Cu2Al3 in P-3m1, N at a vacancy of Cu near Cu on Al's site, replacing one 1a Al atom / RPBE + defect scattering theory (remark: not checked against measurements; may depend on the cell's size) / Tr(Δρ_0)/(3c) (c → 0): 29.6 μΩ cm per at.%
CuAl2 in I4/mcm, Ar on Al's site near Al on Cu's site / RPBE + defect scattering theory (remark: not checked against measurements) / Tr(Δρ_0)/(3c) (c → 0): 11.7 μΩ cm per at.%